DFT results

compound, system, functional, remark, result
α-cristobalite SiO2(101) with 4.9 Si-CH3 per nm², "surface C atom (bonded to 3 H, and to C of the adsorbate; 1.0 Å above the adsorbate-free surface's top heavy atom) beside reacted hexafluorobutadiene (turned into C5H3F6 (with CH3 from the slab, on Si)), coverage 0.61 per nm²", r2SCAN+rVV10, other products may be lower, bond length d(C-H) 1.09 Å; C–C_ads bond length 1.50 Å
"Si0.5Ge0.5(100)-(2×1), with one H on each dimer atom", "C atom (in C4H9O; bonded to 3 H and C) of reacted butanal (turned into C4H9O (with H from the slab, on Si)), coverage 0.82 per nm²", r2SCAN+rVV10, one random arrangement of the alloy; other products may be lower, bond length d(C-H) 1.09 Å; internuclear distance of the carbon-carbon bond 1.52 Å; height h above the top non-H atom of the adsorbate-free slab 3.5 Å